1. Na2PdH4 (I4/mmm, tetragonal), (101)-oriented surface, slab thickness = 12.3 Å: DFT (PBEsol) E_vac − E_CBM 2.58 eV